Calculated properties

[r²SCAN ΔSCF on r²SCAN+rVV10 geometries] amorphous HfO2 with 6.7 F per nm², N atom (bonded to 2 C and Si, and to Hf of the surface) of intact adsorbed SiMe3(NMe2), coverage 0.84 per nm² (remark: its lab check passed, but had no case like this; one small patch, and a learned potential made the glass; the surface is metastable, as it has a lower form): core-level N 1s binding energy (from the vacuum level of the adsorbate-free surface, calibrated to one measured line) = 404.86 eV
[HSE06-D3(BJ)//r²SCAN+rVV10] amorphous SiO₂ with 4.1×10¹⁴ OH/cm², reaction [C2H3O2]* + TiCl4 → Cl* + [C2H3O2]TiCl3 at a full inhibitor layer of acetic acid (bound by AcOH + OH* → C2H3O2* + H2O; 3.4 per nm²), surface cell area 1.45 nm² (remark: not checked against measurements; an unconfirmed saddle; one patch of a glass that a learned potential made; the slab has a lower form): transition-state energy (relative to the separated reactants) = 0.55 eV, activation barrier (from the adsorbed state) = 1.42 eV
[ωB97M-V//ωB97X-D3(BJ)] the gas-phase dissociation SiCl(NCO)⁺ → Si(NCO) + Cl⁺ (remark: not checked against measurements): dissociation energy at 0 K = 8.15 eV
[HSE06] α-aluminum(III) oxide [R3̄c], complex formed by N incorporated on the O sublattice and the Al vacancy, charge -3, spin 1/2, about C1 symmetry, nucleus: O with 4 Al at 1.84 to 1.99 Å, 2.62 Å from the atom with the most spin: isotropic ¹⁷O hyperfine coupling a = -16.1 MHz, axial ¹⁷O hyperfine coupling b (A∥ = a + 2b) = -6.69 MHz, quadrupole coupling eQVzz/h of ¹⁷O = 2.36 MHz, field-gradient asymmetry η = 0.47, net spin on the atom (in its Voronoi cell) = 0.038 electrons, net s spin on the atom (in its PAW sphere) = 0.002 electrons